DFT results

| Compound | Symmetry | System | Theory | Remark | Result |
|---|---|---|---|---|---|
| MgAl2Se2Te2 | C2 | - | r²SCAN | - | Debye temperature (elastic) 234.8 K |
| ordered Mg0.25Zn0.75Se0.5Te0.5 | Cmm2 | - | mBJ | - | energy at which optical absorption first reaches 10 per micrometre 3.538 eV; optical reflectivity at a wavelength of 589 nm 19.36 %; index of refraction at 589 nm 2.572; index of refraction at 193 nm 2.118; extinction coefficient k at 193 nm 2.124 |
| Mg7Sn | P-6m2 | - | r²SCAN | - | average volume per atom 22.4 Å^3/atom |
| Nb8Ti | I4/mmm | -1.2% isotropic strain within the (100) plane | r²SCAN | - | c-axis length 3.258 Å; ρ 8.250 g/cm³; average nearest-neighbor distance 2.830 Å; shortest Ti–neighbor distance in the first coordination shell 2.849 Å; longest Ti bond length in the first coordination shell 2.849 Å; out-of-plane strain ε⊥ for the (100) orientation 1.276 % |
| Ti2AlC MAX phase | P6_3/mmc | - | optB88-vdW | - | E_f -0.79 eV atom⁻¹ |
| La3Pt2AuIn3 | P-62m | - | GGA-PBEsol | - | unit-cell edge length a 7.668 Å; c-axis length 4.169 Å; ρ 10.55 g/cm³; average nearest-neighbor distance 2.948 Å |
| W2MoSe4Te2 | P3m1 | - | SevenNet-l3i5 (machine-learned potential) | doubtful: it includes the strain energy of another functional's geometry | E_f -0.45 eV atom⁻¹ |
| C8H2Cl4O4 | C2/m | - | r²SCAN+D3(BJ) | - | average volume per atom 14.4 Å^3/atom |
| Mg3TiRh4 | P4/mmm | +1.2% [001] uniaxial strain | LAK | - | electronic DOS in a window of about ±0.2 eV centered on the Fermi energy 0.347 states/eV per atom |
| D022 TaPd3 | I4/mmm | +2.4% uniaxial deformation along [100], cell otherwise fixed | r²SCAN | - | average nearest-neighbor distance 2.790 Å; shortest Ta–neighbor distance in the first coordination shell 2.789 Å; longest Ta bond length in the first coordination shell 2.836 Å |
| W4Ta3Mo9 | Pm-3m | +2.4% isotropic strain within the (110) plane | r²SCAN | - | average volume per atom 16.5 Å^3/atom |
| C8H16N2O8S2 | P-1 | -0.5% [001] uniaxial strain | rVV10 | - | strain energy per atom 0.011 meV/atom; σ (uniaxial, tension positive) -0.040 GPa |
| MgCN2 | R-3m | -1.5% biaxial strain in the (11-20) plane | MACE-MPA-0 (machine-learned potential) | - | strain energy per atom 4.306 meV/atom; mean in-plane stress (negative in compression) -3.979 GPa |
| Zn2B2SiO7 | P-421m | - | SevenNet-0 (machine-learned potential) | - | lowest Γ-point phonon frequency excluding acoustic modes (imaginary reported as negative) 42.55 cm^-1 |
| ordered Hf0.25Zr0.75O2 | C2/m | - | r²SCAN | - | E_f -3.78 eV atom⁻¹ |
| Nb4Cd3 | I4/mmm | - | PBEsol+DMFT | - | largest persistent d-electron local moment in the paramagnet 0.209 Bohr magnetons; largest instantaneous d-electron local moment 1.788 Bohr magnetons; quasiparticle mass enhancement 1.133 |